DFT results

At the r2SCAN+rVV10 level, NH3 on the W-ended clean WC(0001) slab (adsorbed without dissociation, 1.14/nm²) shows a shortest bond from adsorbate N to surface W of 2.28 Å and a largest change in N-H bond length on adsorption of 0.003 Å.
At the r2SCAN+rVV10 level, Ti(NMe2)4 adsorbed on bare W(110) (adsorbed without dissociation, 0.88/nm²) (remark: at best metastable, as a reacted form is lower in r2SCAN+rVV10) shows a shortest bond from adsorbate N to surface W of 2.23 Å, a shortest bond from adsorbate H to surface W of 2.21 Å, a largest change in Ti-N bond length on adsorption of 0.203 Å, a largest change in C-N bond length on adsorption of 0.031 Å and a largest change in C-H bond length on adsorption of 0.030 Å.
According to r2SCAN+rVV10, an atomic N adsorbate on a free-standing single layer of WS2 (θ = 0.72 nm⁻²) (remark: at best metastable, as a reacted form is lower in r2SCAN+rVV10) has a shortest bond from adsorbate N to surface W of 1.96 Å.